r2SCAN+rVV10 predicts that monoclinic BeSn2F6 (beryllium tin fluoride) (C2/c, No. 15) has an energy of formation of -2.80 eV per atom.